First-principles data

Formula & Space group & Case & Method & Remark & Result \\
\hline
tetragonal Sc$_3$CoPt$_2$ & P4/mmm & - & HSE06 & - & formation energy -1.14 eV/atom \\
h-BN & - & +2.4% [11$\bar{2}$0]/[0001] shear strain & r2SCAN+rVV10 & - & mean distance to the nearest neighbour 1.444 Å; shortest distance from B to its first shell of neighbours 1.444 Å; longest distance from B to its first shell of neighbours 1.444 Å \\
hexagonal TiTaAlC & P$\bar{6}$m2 & - & MACE-MPA-0 (machine-learned potential) & - & volume 14.1 Å³/atom \\
monoclinic Cd$_3$Al$_3$SbAs$_2$Se$_3$ & Cm & - & rSCAN & - & mean electron effective mass 0.11 m_e \\
rhombohedral ScSbCr$_2$O$_6$ & R3 & - & r2SCAN & not the ground state & net magnetic moment 0.60 μB/atom \\
tetragonal CsRb$_2$KS$_2$ & P$\bar{4}$m2 & +2.4% strain applied along the [100] axis & PBEsol & without LO-TO splitting & highest zone-center phonon frequency 177 cm-1 \\
tetragonal LaBi$_2$O$_4$Br & P4/mmm & -0.8% strain applied along the [100] axis & WC & - & energy relative to the unstrained cell 0.440 meV/atom; uniaxial stress, positive in tension -0.956 GPa \\
triclinic Cs$_6$B$_2$AsP$_3$ & P1 & - & PBEsol & - & static dielectric constant 10.0 \\